- aluminum on the silicon site in an amorphous HfO2/amorphous SiO2 stack between TiN(001) electrodes with 1.7 excess oxygen atoms per nm², 9.9 Å from the electrode's outer plane at interface 2 (with the amorphous SiO2) and 0.9 Å from the boundary between the oxides, in the amorphous SiO2, at a site bonded to 4 O, 8.6×10¹³ per cm²: r2SCAN (remark: one site in one model; includes a wider rearrangement of the stack; a lone defect's would differ; not checked against measurements) formation energy at the electrode's Fermi level (against fcc Al and Si) -2.14 eV